With optB88-vdW//rev-vdW-DF2, we obtain for the reaction cyclo[CH(O)CHCHCHCH]* → (Cp)* + O* on Ru(10-15) (remark: the same calculation in rev-vdW-DF2 missed its lab check) an activation barrier from the adsorbed reactant of 0.19 eV.